Calculated properties

Calculations on near-interface Ga vacancy in a pseudomorphic Al₀.₅Ga₀.₅N/GaN(0001) heterostructure (in Al₀.₅Ga₀.₅N, 6.0 Å from interface 2 (GaN (0001̄), N face, against Al₀.₅Ga₀.₅N), 4 N neighbours) with TASK (remark: one site in one model; a metastable level in HSE06; the defect moves or rebonds away from this site; the same calculation in HSE06 missed its lab check) yield an E_t − E_v (+3/+2), GaN of 0.22 eV. Calculations on H_i near the Al₂O₃/GaN(0001) interface (0.8 Å from interface 2 toward the GaN bulk, N-polar GaN(0001̄) in contact with Al₂O₃, +1 charge state bonded to 1 N, -1 charge state bonded to 3 Al) with r2SCAN (remark: one site in one model; its depth differs with its charge; the same calculation in HSE06 missed its lab check) yield an E_t − E_v (+1/-1), GaN of 2.30 eV. Calculations on an O vacancy near the interface of SiO2 on the polar faces of GaN (2.5 Å into the amorphous SiO2 from interface 1, the Ga face, (0001), of GaN against SiO2, at a site bonded to 2 Si) with r2SCAN (remark: one site in one model; a metastable level in HSE06; a lower state of another sort isn't counted; the defect moves or rebonds away from this site; a charge may be bound only by the small cell; the same calculation in HSE06 missed its lab check) yield an E_t − E_v (+2/+1), GaN of 1.81 eV. Calculations on interstitial H near the interface of pseudomorphic Al0.25Ga0.75N on GaN(0001) (0.1 Å into the Al0.25Ga0.75N from interface 2, the N face, (000-1), of GaN against Al0.25Ga0.75N, bonded to 1 Ga + 1 N at charge +1, bonded to 1 Al + 2 Ga at charge -1) with HISS (remark: one site in one model; one charge is only metastable; its depth differs with its charge; the same calculation in HSE06 missed its lab check) yield an E_t − E_v (+1/0), GaN of 4.17 eV. Calculations on a N3≡Si• dangling bond near the Si₃N₄/GaN polar-face interfaces (interface 2 between GaN (N face, (0001̄)) and amorphous Si₃N₄, 5.1 Å into the Si₃N₄) with r2SCAN (remark: one site in one model; one charge is only metastable; the glass itself may hold the carrier; the same calculation in HSE06 missed its lab check) yield an E_t − E_v (0/-1), GaN of 2.40 eV.